DFT results

## TiIrBr6 (C2/c)
rev-vdW-DF2 results
mean Ti–neighbor distance (6 nearest neighbors): 2.581 Å

## ZrN (P63/mmc), neutral N vacancy, 36-atom cell, Zr-rich
PET-OMAD-S (machine-learned potential) results
formation energy E_f: -0.57 eV

## Y3ScB8 (P6/mmm)
PBEsol results
V/N: 11.4 A^3/atom

## (001)-oriented C54 titanium disilicide surface, 6.4 Å film
PBEsol results
electron work function: 3.85 eV
experiment: TiSi2 (Fddd): work function = 3.95 eV

## W3MoSe8 (Pmm2)
rev-vdW-DF2 results
unit-cell parameter a: 3.303 Å
b lattice parameter: 13.07 Å
lattice parameter c: 5.721 Å

## LaAlO3 (Imma), neutral O vacancy (site 2 of 2), 40-atom cell
PBEsol results
avg. 1NN radial relaxation around the defect (+ outward, − inward): -0.001 Å
maximum host-atom displacement: 0.051 Å

## GeSi3O8 (C2), neutral Ge-on-Si antisite (site 1 of 2), 24-atom cell, from the pure elements
LDA results
formation energy E_f: 3.82 eV

## Al7InN8 (P3m1)
MACE-MPA-0+D3(BJ) (machine-learned potential) results
alloy formation enthalpy from the P63mc parent compounds InN and AlN: 30.29 meV/atom

## Nb3WS3Se4Te (Cm)
r²SCAN+D3(BJ) results
V/N: 21.5 A^3/atom

## petříčekite (copper diselenide), (100) facet, 15.0 Å film
PBEsol results
mean nearest-neighbour distance: 2.391 Å
geometric slab thickness excluding atomic radii: 14.32 Å
smallest interatomic separation: 2.356 Å

## MgAl (R-3m), (10-10) surface, 3.5 Å film
PBEsol results
γ_surf: 0.93 J m⁻²

## Al3As2Sb (I-4m2), neutral Al interstitial, 30-atom cell
PBEsol results
maximum host-atom displacement: 0.190 Å

## TiCrSb2 (P-3m1)
PW91 results
remark: doubtful
near-Fermi-level density of states (DOS, window half-width ≈ 0.2 eV): 0.518 states/eV per atom
degree of spin polarisation around EF: -3.72 %

## Zn8La4C4AsP3 (I4mm)
PBE results
remark: doubtful
near-Fermi-level density of states (DOS, window half-width ≈ 0.4 eV): 0.144 states/eV per atom

## TiTa2NbC4 (R3m)
PBE results
V/N: 11.0 A^3/atom

## HfSnO4 (Cmmm)
PBE results
V/N: 12.7 A^3/atom

## rock-salt neodymium monosulfide
r²SCAN results
near-Fermi-level density of states (DOS, window half-width ≈ 0.4 eV): 1.090 states/eV per atom
degree of spin polarisation around EF: 73.09 %
largest local spin magnetic moment μ_spin: 3.261 Bohr magnetons

## MgCdZn2S4 (R3m), Ga replacing Zn (site 2 of 2), 1 in 8
PBE results
remark: doubtful
substitution energy: 1.26 eV

## BaPbHf2O6 (Pmm2), neutral Ba interstitial, 30-atom cell
PBE results
maximum host-atom displacement: 3.238 Å

## In4AsSb2P (Pm), neutral As-on-Sb antisite (site 2 of 2), 32-atom cell
PBE results
calculated E_LUMO − E_HOMO: 0.000 eV

## (110)-oriented L1₀-ordered AuAg surface, 10.3 Å film
PBE results
mean nearest-neighbour distance: 2.903 Å
geometric slab thickness excluding atomic radii: 8.307 Å

## In5GaP3Sb3 (Pm)
PBEsol results
mean P–neighbor distance (4 nearest neighbors): 2.569 Å

## CuI (P4/nmm), sheet, 1 layer
LDA results
calculated min. direct gap: 2.588 eV
experiment: bulk CuI (zincblende, F-43m): band gap = 3.1 eV

## (001)-oriented K2NiF4-type barium orthoplumbate surface, 19.9 Å film
PBE0@PBE results
CBM depth below vacuum: 2.33 eV

## (10-10)-oriented TaMoN2 surface (P-3m1), 5.0 Å film
r²SCAN results
calculated Eg: 0.00 eV

## chromium silicon tritelluride (R-3), atomically thin sheet, 1 layer
PBE+D3(BJ) results
mean nearest-neighbour distance: 2.523 Å
vertical distance between the top and bottom atoms: 3.459 Å
unit-cell parameter a: 6.732 Å

## GeSb2Te4 (R-3m), In substituting for Ge, 1 in 4
r²SCAN results
near-Fermi-level density of states (DOS, window half-width ≈ 0.4 eV): 0.428 states/eV per atom

## (010)-oriented TaNbO5 surface (P2_1/m), 9.6 Å film
LDA results
remark: doubtful: it includes the strain energy of another functional's geometry
γ_surf: 1.10 J m⁻²

## ScZnAlO4 (R3m), neutral O vacancy (next to 1 Al and 3 Zn), under -3% of biaxial strain in the (0001) plane (on the ordered crystal's own axes), 28-atom cell
PBEsol results
avg. 1NN radial relaxation around the defect (+ outward, − inward): -0.135 Å
maximum host-atom displacement: 0.278 Å

## (110)-oriented Sc4GaN5 surface (C2/m), 5.9 Å film
PBEsol results
γ_surf: 2.68 J m⁻²

## Hf3ZrSe7Te, sheet
PBE results
remark: doubtful
near-Fermi-level density of states (DOS, window half-width ≈ 0.4 eV): 0.124 states/eV per atom

## (10-10)-oriented SnPb2SeTe2 surface (P-3m1), 11.5 Å film
PBEsol results
IP: 4.40 eV